AgAlSnSe$_{4}$ (I$\bar{4}$) / DFT-r2SCAN / total (electronic + ionic) dielectric constant 9.6
Mg$_{2}$Cd$_{3}$SSe$_{4}$ (R3m), (0001)-plane biaxial strain: +0.75% / DFT-PBEsol (remark: doubtful) / total (electronic + ionic) dielectric constant 9.3
InAl$_{3}$P$_{2}$As$_{2}$ (R3m), biaxially strained by +2% in the (0001) plane, cell otherwise fixed / DFT-r2SCAN / total (electronic + ionic) dielectric constant 11.0
CsRbLi$_{4}$As$_{2}$ (Pmm2) / DFT-PBEsol (remark: doubtful) / total (electronic + ionic) dielectric constant 12.5
cubic BaZrO3 (Pm-3m) / DFT (LDA) / total (electronic + ionic) dielectric constant 69.2; vs observed: static permittivity = 39
K4Se3S (P3m1) / DFT-r2SCAN / total (electronic + ionic) dielectric constant 6.4
NaLaHf$_{2}$O$_{6}$ (R3) / DFT-PBEsol / total (electronic + ionic) dielectric constant 35.5
LuSbO4 (P21/c) / DFT-r2SCAN / total (electronic + ionic) dielectric constant 15.1
CsRbCa2Bi2 (P4mm) / DFT-PBEsol (remark: doubtful) / total (electronic + ionic) dielectric constant 12.1
RbCdYBrCl5 (P1) / DFT-PBEsol / total (electronic + ionic) dielectric constant 7.0
Cd$_{2}$Zr$_{3}$O$_{8}$ (C2/m) / DFT-r2SCAN / total (electronic + ionic) dielectric constant 18.1
Cd3ZnS3Se (Pm) / DFT-PBEsol (remark: doubtful) / total (electronic + ionic) dielectric constant 9.9